{"compound": "Cu2CdSiSTe3", "space_group": "Cm", "method": "DFT-HSE06", "formation energy [eV/atom]": -0.37}
{"compound": "RbNaS", "space_group": "#216", "method": "DFT-PBEsol", "formation energy [eV/atom]": -0.96}